Formula; Space group; Theory; Remark; ω_max(Γ) [1/cm]
hexagonal Ba₂RhNbO₆; P6₃/mmc, #194; DFT-r2SCAN; without LO-TO splitting; 811
orthorhombic Ba₂MgS₃; Pnma, #62; r2SCAN+rVV10; without LO-TO splitting; 368
Ag5CuF8; R3m; DFT-r2SCAN; "has imaginary modes; without LO-TO splitting"; 485
monoclinic K₂FeF₅; C2/m, #12; r2SCAN+U; without LO-TO splitting; 555
monoclinic Rb₂PbSnCl₆; P2₁/c, #14; r2SCAN+rVV10; "has imaginary modes; without LO-TO splitting"; 239
rhombohedral SrRhF₆; R3̄, #148; DFT-r2SCAN; "has imaginary modes; without LO-TO splitting"; 600
KGd(CO3)2; C2/c; DFT-r2SCAN; without LO-TO splitting; 1521
SrLaPS; R3m; r2SCAN+rVV10; without LO-TO splitting; 271
trigonal GeAs₄Se₇; P3̄m1, #164; r2SCAN+rVV10; "has imaginary modes; without LO-TO splitting"; 251
monoclinic Lu₂WO₆; P2/c, #13; DFT-r2SCAN; without LO-TO splitting; 842
rhombohedral KBO₂; R3̄c, #167; DFT-r2SCAN; without LO-TO splitting; 1548
V2SiO4; Fd-3m; r2SCAN+U; without LO-TO splitting; 860
orthorhombic Bi₄Ti₃O₁₂; Aea2, #41; DFT-r2SCAN; "has imaginary modes; without LO-TO splitting"; 847
triclinic MgSc₂MoO₆; P1, #1; r2SCAN+U; without LO-TO splitting; 678
trigonal AgMgIrF₆; P3̄1c, #163; DFT-r2SCAN; without LO-TO splitting; 551
orthorhombic BiGaS₃; Ama2, #40; r2SCAN+rVV10; without LO-TO splitting; 376